Mg2La3Cd [Amm2] / PET-OMat-S (machine-learned potential) (remark: doubtful: the cell and its end members may not have kept one structure) / energy of mixing ΔE_mix (reference states: MgLa2 and MgCd2, both in space group I4/mmm) -53.20 meV/atom